DFT results

* sodium ferrate(V) (Na3FeO4) in Pmn21: DFT (PBE) largest spin moment on one atom 2.102 μB
* ordered Hg0.5Zn0.5S in P3m1, uniaxially strained by -0.8% along [0001]: DFT (PBE) (remark: without LO-TO splitting) highest zone-center phonon 310 cm⁻¹
* Ag3Cu3AlSn in Pm, +3.6% biaxial strain in the (001) plane: r2SCAN meta-GGA volume 16.0 Å³ per atom
* 1T-SnSSe, +2.4% biaxial strain parallel to (0001): PBE+D3(BJ) volume 24.5 Å³ per atom